First-principles data

At the MEAM (force field) level, a (1 1 1) slab of CoCu₃ [Pm3̄m, No. 221] (4.1 Å film) shows a surface energy of 1.27 J/m².

According to LDA, a (1 1 0) slab of Co₂HgTi [Fm3̄m, No. 225] (6.4 Å film) (remark: doubtful: it includes the strain energy of another functional's geometry) has a surface energy of 2.01 J/m².

At the PBEsol level, a (0 0 1) slab of tetragonal tungsten disilicide [I4/mmm, No. 139] (7.8 Å film) shows a surface energy of 2.75 J/m².

According to PET-OMat-S (machine-learned potential), a (1 1 0) slab of InN₃Sc₂ [I4/mmm, No. 139] (6.9 Å film) has a surface energy of 0.94 J/m².

At the PET-MAD-S 1.6 (machine-learned potential) level, the (11-20) surface of Cd3HgSeTe3 [R3m] (9.1 Å film) shows a surface energy of 0.25 J/m².

At the vdW-DF-C09 level, a (0 0 1) slab of GeO₄Si [P2₁, No. 4] (14.1 Å film) (remark: doubtful: it includes the strain energy of another functional's geometry) shows a surface energy of 1.64 J/m².

According to PBEsol, a (0 1 0) slab of beta-silver(I) telluride (4.4 Å film) has a surface energy of 0.35 J/m².

According to PET-MAD-S 1.6+D3(BJ) (machine-learned potential), a (101̄0) slab of AgCaP [P6̄2m, No. 189] (18.0 Å film) has a surface energy of 1.35 J/m².

According to SevenNet-l3i5 (machine-learned potential), a (0 1 0) slab of Au₃Pt [C2/m, No. 12] (4.3 Å film) has a surface energy of 1.21 J/m².

At the PET-MAD-S 1.6 (machine-learned potential) level, a (0 1 0) slab of Al₃GaP₄ [Cm, No. 8] (3.9 Å film) shows a surface energy of 0.75 J/m².

At the SevenNet-0 (machine-learned potential) level, a (101̄0) slab of FeNi [R3̄m, No. 166] (5.7 Å film) shows a surface energy of 2.18 J/m².

According to SevenNet-0 (machine-learned potential), a (112̄0) slab of delafossite CoO₂Pd [R3̄m, No. 166] (8.4 Å film) has a surface energy of 0.64 J/m².

At the PBE level, the (110) surface of CsCl-type RuSi [Pm-3m] (12.4 Å film) (remark: doubtful: it includes the strain energy of another functional's geometry) shows a surface energy of 1.58 J/m².

According to rev-vdW-DF2, a (1 0 0) slab of Cu₃Pt [P2/m, No. 10] (12.6 Å film) (remark: doubtful: it includes the strain energy of another functional's geometry) has a surface energy of 2.07 J/m².

At the PBEsol level, a (1 1 0) slab of TiN (titanium mononitride) (8.9 Å film) shows a surface energy of 2.93 J/m².

At the PBEsol level, a (101̄1) slab of Cu₃Pt₂ [R3̄m, No. 166] (4.6 Å film) shows a surface energy of 2.07 J/m².